Computed values

Within optB88-vdW//r2SCAN+rVV10, the reaction MoO2Cl2 → MoOCl2(H)* + O* (in which the surface's Si-Ge bond parts, with what it took from the surface in brackets) at a full inhibitor layer of (dimethylamino)trimethylsilane (bound by SiMe3(NMe2) + H* → SiC3H9* + C2H7N; 3.3 per nm²) on Si$_{0.5}$Ge$_{0.5}$(100) with OH on each dimer's Si and H on its Ge, on alternate sides of the row (supercell area of 1.22 nm²) (remark: not checked against measurements; one random arrangement of the alloy; other bonds change too) is found to have an energy of the adsorbed products relative to the separated reactants of 0.29 eV.

Within transition-state theory on rev-vdW-DF2//r2SCAN+rVV10, the reaction Zr(NMe2)4 → Zr(NMe2)3* + NMe2* (Zr(NMe2)4 = tetrakis(dimethylamido)zirconium) at a full inhibitor layer of butanethiol (bound by BuSH → C4H9S* + ½ H2; 6.1 per nm²), less one molecule per cell, on bare W(110) (1.48 nm² cell, gas at 10 Pa) (remark: not checked against measurements; a surface atom is drawn up, over an unknown barrier; from a constrained structure, not a true saddle; the reference layer relaxed to a lower form; with estimated vibrations) is found to have a base-10 logarithm of the unimolecular rate constant from the adsorbed state in s⁻¹ at 250 °C of -45.9.

Within transition-state theory on optB88-vdW//r2SCAN+rVV10, tricarbonyl(trimethylenemethane)ruthenium adsorbed on a full inhibitor layer of (dimethylamino)dimethyl(3,3,3-trifluoropropyl)silane (bound by SiMe2(C2H4CF3)(NMe2) → SiC7H15NF3* + ½ H2; 1.9 per nm²), less one molecule per cell, on bare Ru(0001) (1.57 nm² cell, gas at 10 Pa) (remark: not checked against measurements; with estimated vibrations) is found to have a log10 of the equilibrium site occupancy (fraction of sites) by the intact molecule at 250 °C, neglecting reactions of -3.2.

Within r2SCAN+rVV10, the reaction Ru(acac)2(CO)2 → C12H13O6Ru* + H* (by C-H scission, with the H going to the surface's N; Ru(acac)2(CO)2 = bis(acetylacetonato)dicarbonylruthenium) at a full inhibitor layer of bis(dimethylamino)dimethylsilane (bound by SiMe2(NMe2)2 → SiC4H12N* + C2H6N*; 1.1 per nm²), less one molecule per cell, on bare TiN(100) (1.78 nm² cell) (remark: not checked against measurements) is found to have a ΔE$_{TS}$ (vs. separated reactants) of -3.12 eV, an E$_a$ from the adsorbed state of 1.15 eV, a ΔE$_{TS}$ = E$_{TS}$(with inhibitor) − E$_{TS}$(without inhibitor), best site on each surface of -0.87 eV and an energy of the adsorbed products relative to the separated reactants of -3.33 eV.

MoO2Cl2 adsorbed on a full inhibitor layer of butanethiol (bound by BuSH + OH* → C4H9S* + H2O; 3.8 per nm²), less one molecule per cell, on OH-covered m-HfO$_2$(-111) (terminal hydroxyls: 2.3 nm⁻², bridging hydroxyls: 2.3 nm⁻²) (supercell area of 1.31 nm²) was studied in transition-state theory on HSE06-D3(BJ)//r2SCAN+rVV10 (remark: not checked against measurements; with estimated vibrations), where its molecular desorption activation energy from the local Arrhenius slope at 400 °C equals 2.03 eV, its log10 of the first-order rate constant for molecular desorption in s⁻¹ at 250 °C equals -2.5, its log10 of the first-order rate constant for molecular desorption in s⁻¹ at 400 °C equals 1.9 and its log10 of the first-order rate constant for molecular desorption in s⁻¹ at 550 °C equals 4.6.

The reaction C5H7O2* + H2O → Hacac + OH* at a full inhibitor layer of acetylacetone (enol) (bound by Hacac → C5H7O2* + H*; 2.6 per nm²) on bare C54-phase TiSi$_2$(001) (supercell area of 1.57 nm²) was studied in rev-vdW-DF2//r2SCAN+rVV10 (remark: r2SCAN+rVV10 missed its lab check on layers' densities and losses; a structure isn't fully relaxed; the slab has a lower form), where its energy of the adsorbed products relative to the separated reactants equals -0.19 eV and its energy of desorption of the volatile product equals 1.52 eV.

Within transition-state theory on ωB97M-V//r2SCAN+rVV10, hydridodimethylaluminium adsorbed on a full inhibitor layer of (dimethylamino)trimethylsilane (bound by SiMe3(NMe2) + H* → SiC3H9* + C2H7N; 2.8 per nm²), less one molecule per cell, on amorphous SiO$_2$ with 4.1 OH per 100 Å² of surface (supercell area of 1.45 nm²) (remark: not checked against measurements; one patch of a glass that a learned potential made; the slab has a lower form; with estimated vibrations) is found to have a molecular desorption activation energy from the local Arrhenius slope at 250 °C of 0.93 eV, a log10 of the first-order rate constant for molecular desorption in s⁻¹ at 150 °C of 7.8, a log10 of the first-order rate constant for molecular desorption in s⁻¹ at 250 °C of 10.0 and a log10 of the first-order rate constant for molecular desorption in s⁻¹ at 350 °C of 11.4.

Within HSE06-D3(BJ)//r2SCAN+rVV10, the reaction O-H* + Hf(MeCp)2Me(OMe) → O-Hf(MeCp)2(OMe)* + CH4 (Hf(MeCp)2Me(OMe) = methoxo(methyl)bis(methylcyclopentadienyl)hafnium) on a-Si$_2$N$_2$O with mixed termination (1.7 NH$_2$ + 3.4 OH + 3.4 NH per nm²) (supercell area of 1.18 nm²) (remark: not checked against measurements; its edge-sharing tetrahedra may be unusually reactive; one patch of a glass that a learned potential made; the slab has a lower form) is found to have an energy of the adsorbed products relative to the separated reactants of -2.58 eV, a ΔE$_r$ for non-interacting reactants going to non-interacting products of -2.36 eV, an overall reaction energy, separated reactants to separated products (annealed surface) of -2.55 eV and an energy of desorption of the volatile product of 0.22 eV.